Simulation summary

At the PBE level, a neutral Si monovacancy (VSi) (site 5 of 10) in Pd₃CoTiSi₁₀ (space group Cm) (45 atoms per supercell) shows an average outward breathing displacement of the defect's nearest neighbours of -0.050 Å and a maximum atomic displacement in the host lattice of 0.197 Å.

According to PBEsol, a neutral Al monovacancy (VAl) (site 6 of 8) in Al₈MoTi₃ (space group Imm2) (24 atoms per supercell) has an average outward breathing displacement of the defect's nearest neighbours of -0.013 Å and a maximum atomic displacement in the host lattice of 0.077 Å.

According to PBE+D3(BJ), a neutral Te-on-Ga antisite (TeGa) (site 4 of 4) in Ga₄TeSeS₂ (space group P3m1) (32 atoms per supercell) has an average outward breathing displacement of the defect's nearest neighbours of 0.309 Å and a maximum atomic displacement in the host lattice of 0.359 Å.

At the PBEsol level, a neutral W-on-Ta antisite (site 2 of 2) in Ta2WC3 (space group P21/m) (24-atom cell) shows an average outward breathing displacement of the defect's nearest neighbours of -0.011 Å and a maximum atomic displacement in the host lattice of 0.051 Å.

According to PBEsol, a neutral Te vacancy in wurtzite MgTe (space group P63mc) (36-atom cell) has an average outward breathing displacement of the defect's nearest neighbours of -0.393 Å and a maximum atomic displacement in the host lattice of 0.528 Å.

According to PBE, a neutral Zr-on-Si antisite in reidite (ZrSiO4) (space group I41/a) (24-atom cell) has an average outward breathing displacement of the defect's nearest neighbours of 0.268 Å and a maximum atomic displacement in the host lattice of 0.273 Å.

According to r2SCAN+D3(BJ), a neutral Te-on-Ge antisite (TeGe) in α-gallium germanium telluride (24 atoms per supercell) has an average outward breathing displacement of the defect's nearest neighbours of 0.307 Å and a maximum atomic displacement in the host lattice of 0.346 Å.

According to PBE, a neutral O monovacancy (VO) (6-fold site) in Al₂YLaO₆ (space group R32) (40 atoms per supercell) has an average outward breathing displacement of the defect's nearest neighbours of 0.001 Å and a maximum atomic displacement in the host lattice of 0.260 Å.

At the PBE level, a neutral Pd-on-As antisite (PdAs) (next to 6 Mn and 3 Pd) in PdMnAs (space group P31m) (27 atoms per supercell) shows an average outward breathing displacement of the defect's nearest neighbours of -0.015 Å and a maximum atomic displacement in the host lattice of 0.866 Å.

According to PBEsol, a neutral Si vacancy (site 1 of 5) in Ti8Si7Ge (space group C2/m) (32-atom cell) has an average outward breathing displacement of the defect's nearest neighbours of -0.013 Å and a maximum atomic displacement in the host lattice of 0.062 Å.

According to PBEsol, a neutral O vacancy (next to 1 Mg and 3 Zn) in MgZn3O4 (space group Amm2) (32-atom cell) has an average outward breathing displacement of the defect's nearest neighbours of -0.148 Å and a maximum atomic displacement in the host lattice of 0.270 Å.

At the PBEsol level, a neutral As-on-In antisite (AsIn) (site 3 of 3) in GaIn₃As₄ (space group P1) (32 atoms per supercell) shows an average outward breathing displacement of the defect's nearest neighbours of -0.028 Å and a maximum atomic displacement in the host lattice of 0.074 Å.